DFT results

PBEsol run on Ti3Nb3C2N4 (Pm, no. 6) finished: lattice parameter a = 4.324 angstrom, unit-cell edge length b = 4.318 angstrom, unit-cell edge length c = 6.853 angstrom